Simulation summary

Calculations on the (11-20) surface of Ba2SrSi6 [P-3m1] (8.0 Å film) with GGA-PBEsol yield an average nearest-neighbour interatomic distance of 2.711 Å, a film thickness (nucleus to nucleus) of 6.674 Å and a shortest interatomic distance d_min of 2.347 Å.

Calculations on corundum-type indium sesquioxide(0001) surface [R-3c] (4.9 Å film) with PBE+D3(BJ) yield a computed minimum vertical band gap of 1.174 eV. Experimentally, bulk In2O3 (Ia-3) has a band gap of 2.6 eV.